Task: estimate the r2SCAN + one-dimensional multiphonon theory with HSE06 coupling result for a Sc_Si center in 3C-silicon carbide (F-43m) (net spin 1 μB at charge 0 and 0 μB at charge -1) (remark: other routes probably dominate; such values missed their lab check badly, and real capture can be far faster).
Answer: direct NMP electron capture cross section, 300 K, charge state 0 8e-20 cm²

Q: What does DD-r2SCAN + one-dimensional multiphonon theory with HSE06 coupling give for the Pt_Si–Bi_Si complex in silicon (net spin 1 μB at charge 0 and 0 μB at charge -1, in a metastable form at charge -1) (remark: the spin is unsure; from an extrapolated curve; other routes probably dominate; such values missed their lab check badly, and real capture can be far faster)?
A: The direct NMP electron capture cross section, 300 K, charge state 0 is 3.9e-17 cm².

Q: What does HSE06 + one-dimensional multiphonon theory give for a Co_Al center in corundum (alumina) (net spin 0 μB at charge 0 and 1 μB at charge -1, in a metastable form at charge -1) (remark: a lower electronic state was found; a real capture probably passes through an excited state; other routes probably dominate; such values missed their lab check badly, and real capture can be far faster)?
A: The hole capture cross section by direct multiphonon emission at room temperature for the defect in charge state -1 is 2.1e-24 cm², the hole capture cross section by direct multiphonon emission at 150 K for the defect in charge state -1 is 1.6e-24 cm², the hole capture cross section by direct multiphonon emission at 450 K for the defect in charge state -1 is 7.4e-24 cm², the Cp (300 K, direct multiphonon capture, defect charge q = -1 before capture) is 1.7e-17 cm³/s and the thermal activation energy of σp near 300 K, hole capture by the defect in charge state -1 is 0.05 eV.

Task: estimate the HSE06 + one-dimensional multiphonon theory result for the V_N–Mn_Ga complex in gallium nitride (net spin 4 μB at charge +1 and 5 μB at charge 0, in a metastable form at charge +1) (remark: other routes probably dominate; such values missed their lab check badly, and real capture can be far faster).
Answer: direct NMP electron capture cross section, 300 K, charge state +1 3.3e-22 cm², direct NMP electron capture cross section, 150 K, charge state +1 2.5e-23 cm², direct NMP electron capture cross section, 450 K, charge state +1 4.4e-21 cm², Cn (300 K, direct multiphonon capture, defect charge q = +1 before capture) 8.7e-15 cm³/s and apparent activation energy for thermally activated electron capture, from σn(T) near 300 K, capture at charge +1 0.15 eV